First-principles data

* MgHfOs2C4 (P4mm): PBE formation energy 0.4 eV per atom
* CuAuMg6 (P4/mmm, no. 123): WC (remark: doubtful: it includes the strain energy of another functional's geometry) formation energy -0.2 eV per atom
* CdSn3O4 (P4mm): SevenNet-l3i5 (machine-learned potential) (remark: doubtful: it includes the strain energy of another functional's geometry) formation energy -1.1 eV per atom
* HfTaW2Si4 (Pmmm): PBE (remark: doubtful: it includes the strain energy of another functional's geometry) formation energy -0.1 eV per atom
* PbZnCu2S4 (I-4, no. 82): r²SCAN formation energy -0.5 eV per atom
* AlFeTi2O6 (Pmm2, no. 25): vdW-DF-C09 (remark: doubtful: it includes the strain energy of another functional's geometry) formation energy -2.4 eV per atom
* Co4WMo (F-43m, no. 216): PBEsol formation energy 0.0 eV per atom
* CoNi2B3 (C2/m): PBEsol formation energy -0.4 eV per atom